{"formula": "GaZn2Au", "case": "(110) surface slab, ~7 Å thick, outermost Au replaced by Hf", "xc": "PBEsol", "mean nearest-neighbor separation [Å]": 2.567, "thickness between the outermost atoms [Å]": 5.100, "dNN between a substituted site and the rest of the film [Å]": 2.605}
{"formula": "hexagonal AlHf3N2", "sg": "No. 194", "xc": "HSE06", "density of states within about 0.4 eV of the Fermi energy [states/eV per atom]": 0.271}
{"formula": "trigonal AcLi2NaP2", "sg": "No. 164", "case": "actinium-site strontium, 25% Sr doping", "xc": "r²SCAN", "unit-cell edge length a [Å]": 4.397, "unit-cell edge length c [Å]": 7.228, "average distance from the dopant site to its 6 nearest neighbors [Å]": 3.193, "volumetric strain based on volume per atom [%]": -0.638}
{"formula": "tetragonal InZn3Pd4La2", "sg": "No. 115", "case": "neutral lanthanum interstitial, 30-atom cell, chemical potentials of the pure elements", "xc": "HSE06", "remark": "doubtful: it includes the strain energy of another functional's geometry", "energy of formation [eV]": 3.38}
{"formula": "orthorhombic AgBa2O3", "sg": "No. 71", "xc": "MACE-MPA-0 (machine-learned potential)", "polycrystalline shear modulus in the Voigt-Reuss-Hill approximation [GPa]": 34.47, "polycrystalline Young's modulus (Hill) [GPa]": 89.42, "ν (Hill average)": 0.297}
{"formula": "monoclinic ZnBa2O3", "sg": "No. 15", "case": "barium-site yttrium (site 1 of 2), substituted fraction x = 1/8", "xc": "HSE06", "remark": "doubtful: it includes the strain energy of another functional's geometry", "ΔE_sub [eV]": 0.26}
{"formula": "tetragonal HfNi2Ge2", "sg": "No. 129", "xc": "SevenNet-0 (machine-learned potential)", "volume per atom [Å^3/atom]": 14.7}
{"formula": "triclinic InCu3Ag(001) slab", "sg": "No. 2", "case": "slab thickness = 12.1 Å", "xc": "HSE06", "workfunction [eV]": 4.24}